Computed values

compound  symmetry  system  theory  grain-interior phonon thermal conductivity parallel to a at 100 nm grain size [W m-1 K-1]  lattice thermal conductivity along the b axis within a single 100 nm grain [W m-1 K-1]  intragrain lattice thermal conductivity along c for a grain size of 100 nm [W m-1 K-1]
Ca₃Se₂S  P3̄m1  at 600 K  r2SCAN+rVV10  3.7  3.7  2.9
NbO₅P  Pna2₁  at 300 K  DFT (r2SCAN)  1.5  1.5  2.3